| crystal | space group | system | functional | remark | formation enthalpy [eV] |
|---|---|---|---|---|---|
| Mo3Ru2Ni | No. 187 | neutral vacancy on the nickel sublattice (V_{Ni}), 54-atom supercell, referenced to the pure elements | SevenNet-0 (machine-learned potential) | - | 2.07 |
| Sn2GeSi9 | P1 | neutral Sn interstitial, 24-atom cell, from the pure elements | SevenNet-0 (machine-learned potential) | - | 2.73 |
| MoRu4Al3 | No. 139 | neutral vacancy on the molybdenum sublattice (V_{Mo}), 32-atom supercell, referenced to the pure elements | DFT-HSE06 | doubtful: it includes the strain energy of another functional's geometry | 5.08 |
| BaPbSn2O6 | No. 25 | neutral vacancy on the oxygen sublattice (V_{O}) (site 4 of 4), 40-atom supercell, referenced to the pure elements | DFT (LDA) | doubtful: it includes the strain energy of another functional's geometry | 4.50 |
| Ti5Ru2C3 | No. 166 | neutral vacancy on the titanium sublattice (V_{Ti}) (site 3 of 3), 40-atom supercell, referenced to the pure elements | DFT-PBEsol | - | 5.10 |
| Ti3NbN | No. 221 | neutral vacancy on the nitrogen sublattice (V_{N}), 35-atom supercell, referenced to the pure elements | DFT-PBEsol | - | 4.45 |
| Ir5Co4 | No. 139 | neutral carbon at an interstitial site (C_{i}), 27-atom supercell, referenced to the pure elements | DFT-r2SCAN | not the ground state | 1.02 |
| SnPtS3Te | No. 8 | neutral vacancy on the sulfur sublattice (V_{S}) (site 3 of 6), 24-atom supercell, referenced to the pure elements | PET-OMAD-S (machine-learned potential) | doubtful: it includes the strain energy of another functional's geometry | 1.71 |